Simulation summary

r²SCAN run on orthorhombic rhodium tin silicide (Rh2SnSi) (Pmmn) finished: density = 8.89 g cm⁻³, energy relative to the most stable decomposition products = -16 meV/atom, cohesive energy = 5.38 eV atom⁻¹, N(EF) = 0.29 per eV per atom
r2SCAN+rVV10 run on trigonal cadmium tantalum oxide (Cd3Ta6O11) (P-3m1) finished: density = 10.35 g cm⁻³, energy relative to the most stable decomposition products = 231 meV/atom, cohesive energy = 6.46 eV atom⁻¹
r²SCAN run on tetragonal Hf-Pd-Cu compound Hf4PdCu (P4/mmm) finished: density = 12.93 g cm⁻³, energy relative to the most stable decomposition products = 6 meV/atom, cohesive energy = 5.90 eV atom⁻¹, N(EF) = 0.59 per eV per atom
r²SCAN run on Ca3La3Pt4 (Amm2) finished: density = 8.37 g cm⁻³, energy relative to the most stable decomposition products = 33 meV/atom, cohesive energy = 5.07 eV atom⁻¹, N(EF) = 0.73 per eV per atom